TaHf₂S₃Se₃ in No. 8 | r2SCAN+rVV10 | V/N 22.7 Å³ per atom
TaCo₂ in No. 227, -4.5% uniaxial strain along [111], other dimensions held | EAM (force field) | elastic strain energy 27.25 meV atom⁻¹ | uniaxial stress (tension positive) -15.56 GPa
TlGeTe₃ in No. 11, at 1 GPa | OFR2 (remark: doubtful: the cells may differ in a second way, such as a distortion that only some of them made, so their differences needn't come from the stated change) | density of states N(E) averaged over approximately EF ± 0.2 eV 0.412 states/eV per atom
ScHfAl4 in F-43m | DFT (PBEsol) | ΔHf -0.47 eV atom⁻¹
Sr2ZrTiO6 in Fm-3m | r2SCAN+rVV10 | hole effective mass mh* harmonically averaged over directions 1.207 m_0
Rb₂Cu₂STe in No. 38, +1.5% uniaxial strain along [010] | r2SCAN meta-GGA | elastic strain energy 0.367 meV atom⁻¹ | uniaxial stress (tension positive) 0.281 GPa
Ir₂AgRu₄ in No. 44, on the lattice of Ni2AgRu4 | DFT (PBEsol) | average nearest-neighbor distance ⟨dNN⟩ 2.606 angstrom | average distance from the Ir site to its 12 nearest neighbors 2.644 angstrom
NaTaI6 in C2/m, -2% biaxial strain in the (010) plane | r2SCAN+D3(BJ) | V/N 37.7 Å³ per atom